Computed values

B1 Hf2 N1 (Cmcm, #63)
functional: DFT (r2SCAN)
density of states within about 0.4 eV of the Fermi level: 0.284 states/eV per atom

Hf4TiC2N3 (Immm), (001) surface, 7.9 Å film
functional: hybrid DFT (HSE06)
calculated band gap: 0.00 eV

Cu1 La2 Si2 Zn1 (P$\bar{6}$m2, #187)
functional: hybrid DFT (HSE06)
calculated band gap: 0.00 eV

Al1 B3 N2 P2 (Cm, #8), 2D slab, thickness 1 layer
functional: rev-vdW-DF2
cleavage energy: 0.37 J/m2

H2 O5 V2 (C2/m, #12)
functional: MS0
largest spin moment on one atom: 1.025 μB

Al4 Co1 (I4/mmm, #139), Al-site Ga (12-fold site), 1 of 36 replaced
functional: hybrid DFT (HSE06)
substitution energy: 0.07 eV

Be2 Se3 Zn1 (Cc, #9), Se-site Sb (site 1 of 3), 1 of 18 replaced
functional: DFT (r2SCAN)
net spin moment of the cell: 0.998 μB
largest spin moment on one atom: 0.244 μB

RhCoAl2 (Fm-3m), Ga substituting for Co, 1 in 8
functional: DFT (r2SCAN)
lattice constant a: 5.856 Å
mean distance from the doped site to its 8 nearest neighbours: 2.613 Å
change in volume per atom: 1.952 %

famatinite-type Cu$_{3}$AsSe$_{4}$, Cu-site Ru (site 2 of 2), 1 of 12 replaced
functional: N12
density of states within about 0.4 eV of the Fermi level: 0.398 states/eV per atom

Au1 Te4 Y5 (I4/m, #87)
functional: hybrid DFT (HSE06)
calculated band gap: 0.00 eV

In3 P2 Sb1(1 1 0) (Cmc2$_{1}$, #36), 8.4 Å thick layer
functional: PET-OMAD-S (machine-learned potential)
surface energy: 0.49 J/m2

Cd3 Mg1 Se1 Te3 (R3m, #160)
functional: DFT (PBEsol)
volume: 32.3 Å³/atom